Computed values

DFT-r2SCAN run on K3NaI4 [Pm-3m] finished: mean electron effective mass = 0.35 electron masses
DFT-PBEsol run on ordered Cd0.5Hg0.5S [P3m1] finished: lowest optical phonon at the zone centre (negative if imaginary) = 30.48 cm⁻¹
DFT-r2SCAN run on hexagonal close-packed yttrium finished: resistivity times mean free path, ρλ (in the basal plane) = 16.36 10⁻¹⁶ Ω m², resistivity times mean free path, ρλ (along c) = 6.381 10⁻¹⁶ Ω m²
PW91 run on TaZrGe2 [P4/mmm] finished: density of states within about 0.2 eV of the Fermi level = 0.537 states/eV per atom, mean Fermi velocity = 4.448 10⁵ m/s